First-principles data

ferroelectric Pca21 HfO$_2$ with the Y_Hf–V_O pair at a head-to-tail 90° (011) domain wall (a twin that exchanges b and c, by the operation (a,c,b), charge +1, defect at (0.5, 0, 0.5) and (0.25, -0.25, 0.75) of the non-polar parent's cell, 3-fold O site, one defect per 74 Å² of wall) was studied in PBEsol on r²SCAN+rVV10 geometries (remark: not checked against measurements; the periodic cell distorts the wall's potential step; the wall slides freely from some places; uncorrected for its images' field, which can attract the wall), where its binding energy to the wall (positive if they attract) equals 0.881 eV.

Ta in place of Ga at the 180° domain wall on (10-10) in wurtzite GaN (the zigzag inversion boundary IDB*, charge +2, one defect per 99 Å² of wall) was studied in HSE06 on r²SCAN+rVV10 geometries (remark: not checked against measurements; uncorrected for its images' field, which can attract the wall), where its binding energy to the wall (positive if they attract) equals 0.200 eV and its size of its energy difference between the two domains equals 0.000 eV.

Within LDA on r²SCAN+rVV10 geometries, Fe_Al at the 180° (21-30) domain wall in wurtzite AlN (kinked IDB*, kink spacing 2½ cells, migrating by kink motion, charge state 0, one defect per 82 Å² of wall) (remark: not checked against measurements) is found to have a binding energy to the wall (positive if they attract) of 0.029 eV and a size of its energy difference between the two domains of 0.000 eV.

Within r²SCAN on r²SCAN+rVV10 geometries, N(O) substitutional point defect at the 180° domain wall with (010) wall plane in FE orthorhombic Pca2_1 HfO$_2$ (-1 charge state, 4-coordinated O site, defect position (0.25, 0.25, 0.25) in the nonpolar parent cell, 1 defect/53 Å² of wall, tetragonal mode changing sign across the wall with polar layers in register, local Pbca structure) (remark: not checked against measurements; uncorrected for its images' field, which can attract the wall) is found to have a binding energy to the wall (positive if they attract) of 0.010 eV and a size of its energy difference between the two domains of 0.000 eV.